Si–N glass (78 at.% Si and 22 at.% N, density 2.442 g/cm³)
functional: r²SCAN with HSE06's shift
remark: a learned potential made the glass; this method failed a lab check: refractive index
refractive index (633 nm): 3.514

Si$_{0.76}$La$_{0.24}$O$_{1.88}$ glass
functional: r²SCAN with HSE06's shift
remark: a learned potential made the glass
refractive index (633 nm): 1.632

In$_{0.49}$Sn$_{0.34}$Si$_{0.12}$Hf$_{0.05}$O$_{1.755}$ glass
functional: r²SCAN with HSE06's shift
remark: a learned potential made the glass
refractive index (633 nm): 2.002

Ga$_{0.36}$Zn$_{0.25}$Sn$_{0.21}$In$_{0.18}$O$_{1.48}$ glass
functional: r²SCAN with HSE06's shift
remark: a learned potential made the glass
refractive index (633 nm): 2.020

Zn$_{0.59}$Ga$_{0.3}$Hf$_{0.11}$O$_{1.26}$ glass
functional: r²SCAN with HSE06's shift
remark: a learned potential made the glass
refractive index (633 nm): 1.994

B-Si-H glass (28 at.% Si and 18 at.% H, balance B, density 1.640 g/cm³)
functional: r²SCAN with HSE06's shift
remark: a learned potential made the glass; this method failed a lab check: refractive index
refractive index (633 nm): 2.853

In$_{0.43}$Zn$_{0.32}$Hf$_{0.25}$O$_{1.465}$ glass
functional: r²SCAN with HSE06's shift
remark: a learned potential made the glass
refractive index (633 nm): 2.064

In$_{0.58}$Ga$_{0.24}$Mg$_{0.18}$O$_{1.41}$ glass
functional: r²SCAN with HSE06's shift
remark: a learned potential made the glass
refractive index (633 nm): 2.024

B-N-H glass (30 at.% N and 27 at.% H, balance B, density 2.656 g/cm³)
functional: r²SCAN with HSE06's shift
remark: a learned potential made the glass; this method failed a lab check: refractive index
refractive index (633 nm): 2.451

amorphous Zn66Ga17Ge17 oxide
functional: r²SCAN with HSE06's shift
remark: a learned potential made the glass
refractive index (633 nm): 1.954

Sn$_{0.39}$Zn$_{0.39}$Ga$_{0.22}$O$_{1.5}$ glass
functional: r²SCAN with HSE06's shift
remark: a learned potential made the glass
refractive index (633 nm): 2.039

In$_{0.87}$Hf$_{0.13}$O$_{1.565}$ glass
functional: r²SCAN with HSE06's shift
remark: a learned potential made the glass
refractive index (633 nm): 2.115

Sn$_{0.58}$Al$_{0.23}$In$_{0.19}$O$_{1.79}$ glass
functional: r²SCAN with HSE06's shift
remark: a learned potential made the glass
refractive index (633 nm): 2.014

Si-H glass (12 at.% H, balance Si, density 2.144 g/cm³)
functional: r²SCAN with HSE06's shift
remark: a learned potential made the glass; this method failed a lab check: refractive index
refractive index (633 nm): 3.931

Al$_{0.4}$Sn$_{0.31}$Zn$_{0.29}$O$_{1.51}$ glass
functional: r²SCAN with HSE06's shift
remark: a learned potential made the glass
refractive index (633 nm): 1.885

amorphous Si89La11 oxynitride with 21% N
functional: r²SCAN with HSE06's shift
remark: a learned potential made the glass
refractive index (633 nm): 1.658

amorphous Si57La37Y6 oxynitride with 19% N
functional: r²SCAN with HSE06's shift
remark: a learned potential made the glass
refractive index (633 nm): 1.858

amorphous In72Zn19Hf9 oxide
functional: r²SCAN with HSE06's shift
remark: a learned potential made the glass
refractive index (633 nm): 2.119

amorphous Zn56Sn24Ga20 oxide
functional: r²SCAN with HSE06's shift
remark: a learned potential made the glass
refractive index (633 nm): 2.029

Si-N-H glass (37 at.% N and 7 at.% H, balance Si, density 2.312 g/cm³)
functional: r²SCAN with HSE06's shift
remark: a learned potential made the glass; this method failed a lab check: refractive index
refractive index (633 nm): 2.780

amorphous Si63H37 at 1.960 g/cm³
functional: r²SCAN with HSE06's shift
remark: a learned potential made the glass; this method failed a lab check: refractive index
refractive index (633 nm): 3.362

Si$_{0.63}$La$_{0.37}$O$_{1.815}$ glass
functional: r²SCAN with HSE06's shift
remark: a learned potential made the glass
refractive index (633 nm): 1.725

amorphous In56Sn20Mg19Si5 oxide
functional: r²SCAN with HSE06's shift
remark: a learned potential made the glass
refractive index (633 nm): 2.014

Sn$_{0.5}$Ge$_{0.3}$Zn$_{0.2}$O$_{1.8}$ glass
functional: r²SCAN with HSE06's shift
remark: a learned potential made the glass
refractive index (633 nm): 1.992

amorphous Ga50Sn29Zn21 oxide
functional: r²SCAN with HSE06's shift
remark: a learned potential made the glass
refractive index (633 nm): 1.991

Si–B–N glass (59 at.% Si, 7 at.% B and 34 at.% N, density 2.603 g/cm³)
functional: r²SCAN with HSE06's shift
remark: a learned potential made the glass; this method failed a lab check: refractive index
refractive index (633 nm): 3.193

Si-H glass (34 at.% H, balance Si, density 2.132 g/cm³)
functional: r²SCAN with HSE06's shift
remark: a learned potential made the glass; this method failed a lab check: refractive index
refractive index (633 nm): 3.579

In$_{0.57}$Ga$_{0.33}$Zn$_{0.1}$O$_{1.45}$ glass
functional: r²SCAN with HSE06's shift
remark: a learned potential made the glass
refractive index (633 nm): 2.053

amorphous Si66B21La7Zn6 oxide
functional: r²SCAN with HSE06's shift
remark: a learned potential made the glass
refractive index (633 nm): 1.519

In$_{0.52}$Ga$_{0.4}$Zn$_{0.08}$O$_{1.46}$ glass
functional: r²SCAN with HSE06's shift
remark: a learned potential made the glass
refractive index (633 nm): 2.043

amorphous Si93O7 at 2.305 g/cm³
functional: r²SCAN with HSE06's shift
remark: a learned potential made the glass; this method failed a lab check: refractive index
refractive index (633 nm): 4.161

amorphous In61Sn17Zn14Ge8 oxide
functional: r²SCAN with HSE06's shift
remark: a learned potential made the glass
refractive index (633 nm): 2.107